Simulation summary

formula; space group; case; method; result
Au₃Mg₂; P-3m1; -; DFT-PBEsol; volume 20 Å³ per atom
ordered Sn₀.₂Ge₀.₈Te; Cm; -; MACE-MPA-0 (machine-learned potential); "shear modulus (Hill average) 13.87 GPa; Young's modulus (Hill average) 35.84 GPa; Poisson's ratio (Hill average) 0.292; longitudinal speed of sound in a polycrystal 2.836 km/s; transverse speed of sound in a polycrystal 1.537 km/s; elastic Debye temperature 165.0 K"
V₂MoO₈; -; freestanding sheet, uniaxial Δa/a0 = +1%, with a the shortest lattice vector; DFT-PBEsol; theoretical band gap 1.0 eV
ScGaZnO₄; R3m; -3% uniaxial strain parallel to [11-20]; PET-OMat-S (machine-learned potential); volume 12 Å³ per atom